First-principles data

Crystal & Space group & Case & Theory & Remark & Result \\
\hline
Cd3Mn2SeTe4 & I-4m2 & on the lattice of Cd3Zn2SeTe4 & PET-OMat-S+D3(BJ) (machine-learned potential) & without LO-TO splitting & maximum zone-center phonon frequency (no LO-TO splitting) 222 cm⁻¹ \\
tetragonal BaRu$_{2}$Sn$_{2}$ & I4/mmm & - & r²SCAN & - & D$_{calc}$ 7.892 g/cm³; mean NN distance 2.812 angstrom; lattice parameter a 4.665 angstrom; cell parameter along the c axis 11.16 angstrom; average distance from the Ru site to its 4 nearest neighbors 2.606 angstrom \\
Ga4AlP5 & I-4 & - & GGA-PBEsol & - & lowest Γ-point phonon frequency excluding acoustic modes (imaginary reported as negative) 112.4 cm⁻¹; one-third of the trace of the high-frequency dielectric tensor 10.11; average κ$_{L}$ at 300 K 54.54 W/(m K); κ$_{L}$ perpendicular to c at 300 K 54.77 W/(m K); lattice thermal conductivity κ$_{L}$ along c at 300 K 54.09 W/(m K); average κ$_{L}$ at 300 K (isotopically pure) 56.29 W/(m K) \\
Mo7Ir & Pm-3 & - & OFR2 & doubtful & D(E) averaged from about 0.2 eV below to about 0.2 eV above E$_{F}$ 0.718 states/eV per atom \\
NdInOSe2 & P4/nmm & at 4.5 GPa & r²SCAN & - & V/N 20.8 Å³/atom \\
cubic PbZn$_{3}$Te$_{4}$ & P$\bar{4}$3m & - & rev-vdW-DF2 & - & V/N 34.1 Å³/atom \\
orthorhombic HgZn$_{3}$SeS$_{3}$ & Pmm2 & - & GGA-PBEsol & - & hole effective mass (harmonic mean over directions) 0.247 m₀; arithmetic mean of the Voigt and Reuss shear moduli 27.42 GPa; VRH-averaged elastic modulus E 72.79 GPa; max. Γ phonon freq. (computed cell) 321.4 cm⁻¹; Hill-averaged Poisson ratio 0.327; isotropic aggregate V$_{P}$ 4.385 km/s \\
orthorhombic TaAu & Cmmm & - & vdW-DF-cx & - & V/N 17.1 Å³/atom \\
cubic Ba$_{4}$O$_{3}$ & P$\bar{4}$3m & (111)-plane biaxial strain: +3.6% & r²SCAN & without LO-TO splitting & maximum zone-center phonon frequency (no LO-TO splitting) 320 cm⁻¹ \\
cubic ScCo$_{2}$In & Fm$\bar{3}$m & - & GGA-PBEsol & - & bulk elastic modulus 150 GPa \\
monoclinic PbZnSn$_{2}$Se$_{4}$ & C2/m & - & GGA-PBEsol & - & V/N 24.9 Å³/atom \\
NbWB2 & Pmc21 & - & HSE & - & V/N 10.7 Å³/atom \\
GaSi2Ge & R3m & - & GGA-PBEsol & without LO-TO splitting & maximum zone-center phonon frequency (no LO-TO splitting) 262 cm⁻¹ \\
orthorhombic BiMoN$_{3}$ & Cmcm & - & r2SCAN+SOC & - & V/N 14.7 Å³/atom \\
triclinic MgPb$_{3}$Ga$_{4}$O$_{10}$ & P1 & - & MS-B86bl & - & computed lowest direct bandgap 3.057 eV \\
monoclinic TiZr$_{2}$S$_{6}$ & C2/m & - & LDA & - & hole effective mass (harmonic mean over directions) 0.656 m₀ \\